Calculated properties

## perovskite-phase CaTiO3 with Y occupying 4 of the Ca sites and Al occupying 4 of the Ti sites in 8 formula units, single quasirandom configuration, fully relaxed at zero pressure
HSE06 on r²SCAN+rVV10 geometries results
remark: not checked against measurements; the perovskite cell's tilts and polarity may come from its cation order
formation energy relative to 0.5 perovskite CaTiO3 + 0.5 perovskite YAlO3: 71.0 meV per formula unit